First-principles data

| formula | system | functional | remark | base-10 logarithm of the equilibrium fractional coverage of the intact adsorbate at 250 °C, without reactions |
|---|---|---|---|---|
| methylated amorphous SiO2 (a model of SiOCH), with 2.8 Si-CH3 and 1.4 OH per nm² | H2O adsorbed on a full inhibitor layer of (dimethylamino)trimethylsilane (bound by SiMe3(NMe2) + H* → SiC3H9* + C2H7N; 0.7 per nm²), 1.45 nm² cell, gas at 10 Pa | transition-state theory on ωB97M-V//r²SCAN+rVV10 | r2SCAN+rVV10 missed its lab check on layers' densities and losses; one patch of a glass that a learned potential made; the slab may have a lower form | -7.7 |
| amorphous Si3N4 with surface densities of 4.3 NH2 and 4.3 NH per nm² | HfCl4 adsorbed on a full inhibitor layer of butanal (bound by butanal → C4H8O*; 0.9 per nm²), 1.16 nm² slab cell, gas phase at 10 Pa | transition-state theory on ωB97M-V//r²SCAN+rVV10 | not checked against measurements; one patch of a glass that a learned potential made; the slab has a lower form; with estimated vibrations | 0.0 |